Calculated properties

tetragonal Ag₂MnGeTe₄ in I4̄2m; DFT (PBEsol) (remark: not the ground state); ρ 7.219 g/cm3; mean nearest-neighbour distance 2.803 Å; a 7.790 Å; lattice parameter c 6.473 Å; mean bond length between the Mn site and its 4 nearest neighbours 2.672 Å
cubic LaAlO₃ in Pm3̄m, uniaxially strained by -4.5% along [111], zero transverse strain; TPSS; energy difference ΔE with respect to the unstrained lattice 32.97 meV atom⁻¹; applied uniaxial stress (σ > 0 for tension) -22.06 GPa
hexagonal Ni₃CuIn₂ in P6̄m2; r2SCAN meta-GGA; theoretical electronic band gap 0.00 eV
Zn4TeSSe2 in P3m1, +1% biaxial strain in the (0001) plane; r2SCAN meta-GGA; theoretical lowest direct band-gap energy E_dir 0.903 eV
delafossite CuInO₂ in R3̄m, under biaxial strain of +1% in the (101̄0) plane; DFT (PBEsol) (remark: doubtful: the gap is so narrow that the bands may be inverted); directionally averaged hole effective mass (harmonic mean) 2.335 m_e
monoclinic ordered W₀.₇₅Mo₀.₂₅SSe in Pm, -0.75% uniaxial strain parallel to [010]; GFN1-xTB (tight binding); directionally averaged hole effective mass (harmonic mean) 0.783 m_e; energy difference ΔE with respect to the unstrained lattice 0.576 meV atom⁻¹; applied uniaxial stress (σ > 0 for tension) -1.366 GPa
trigonal ordered Hf₀.₅Zr₀.₅Se₂ in P3̄m1; PBE+D3(BJ) (remark: without LO-TO splitting); highest Γ-point phonon frequency 259 cm^-1
rhombohedral ordered In₀.₂Ga₀.₂Al₀.₆As in R3m; DFT (PBE); ΔHf -0.39 eV atom⁻¹
orthorhombic PdNiGeSi in Pmm2; DFT (PBE); atomic volume 14.0 Å³/atom
tetragonal ordered InP₀.₅As₀.₅ in P4̄m2, at 1 gigapascals; DFT (PBE) (remark: without LO-TO splitting); highest Γ-point phonon frequency 286 cm^-1
hexagonal LaCl3 in P63/m; r2SCAN meta-GGA; a 7.534 Å; lattice parameter c 4.374 Å; ρ 3.788 g/cm3; mean nearest-neighbour distance 2.954 Å [experimental value: a = 7.483, c = 4.364 Å (hexagonal), density 3.84 g/cm³ (anhydrous, given as relative density)]
orthorhombic PtAgCuAl in Pmmm, +1.2% uniaxial strain parallel to [001]; PET-OMat-S (machine-learned potential); energy difference ΔE with respect to the unstrained lattice 0.717 meV atom⁻¹; applied uniaxial stress (σ > 0 for tension) 1.284 GPa
tetragonal ordered Ge₀.₁₂₅Si₀.₈₇₅ in P4̄m2; r2SCAN meta-GGA; minimum optical phonon frequency ω_min at the Γ point (imaginary modes negative) 104.9 cm^-1
rhombohedral TaSTe in R3m; r2SCAN+D3(BJ); atomic volume 23.2 Å³/atom
Sc2GaPAs2 in P-6m2; SevenNet-l3i5 (machine-learned potential) (remark: without LO-TO splitting); highest Γ-point phonon frequency 385 cm^-1
cubic HfPt₅ in F4̄3m, at 10 gigapascals; DFT (PBE); atomic volume 16.2 Å³/atom